Calculated properties

Task: estimate the rev-vdW-DF2 result for CH$_{3}$CH$_{2}$CH$_{2}$/Mo(110) (remark: this method missed its lab check).
Answer: formation energy (against CH4(g) and H2(g)) 0.89 eV

Q: What does HISS give for O interstitial defect in amorphous InGaZnO$_{4}$ (at a site where it rests at charge 0 as a peroxide ion, with O bonded to In at 2.15 Å, Ga at 2.20 Å, In at 2.30 Å, and O bonded to Ga at 1.95 Å, Zn at 2.13 Å, Fermi level at the conduction band minimum, against ½O2) (remark: a learned potential made the glass; not checked against measurements, and a related check on crystals missed; a single hole may be bound too weakly; one site in one model; includes a lasting rearrangement of the glass)?
A: The formation energy (charge -1) is 0.85 eV.

Q: What does r2SCAN+rVV10//rev-vdW-DF2 give for HCO adsorbed on the Ru(0001) surface with 1.3 preadsorbed EtCp ligands per nm² (slab area 1.59 × 10⁻¹⁴ cm² per cell) (remark: the same calculation in rev-vdW-DF2 missed its lab check on clean surfaces; an adsorbed state may be short-lived)?
A: The formation energy (against CH4(g), H2O(g) and H2(g)) is 1.13 eV.

Q: What does r2SCAN+rVV10//rev-vdW-DF2 give for Rh(CH$_{2}$CHCH$_{2}$)/Rh(111) (remark: the same calculation in rev-vdW-DF2 missed its lab check; the slab's lower magnetic state isn't used)?
A: The formation energy (against Rh(s), CH4(g) and H2(g)) is 3.31 eV.